r2SCAN+rVV10 gives a surface Zn atom (bonded to 3 O, and to F of the adsorbate; level with the adsorbate-free surface's top heavy atom) beside reacted ClF3 (split into ClF2 (on O and Zn) and F (on Zn)) on pristine wurtzite ZnO(10-10) (adsorbate coverage of 0.75 per nm²) (remark: other products may be lower) a shortest bond length Zn-O of 1.90 Å, a longest bond length Zn-O of 2.03 Å and a bond length Zn-F (to the adsorbate) of 2.02 Å.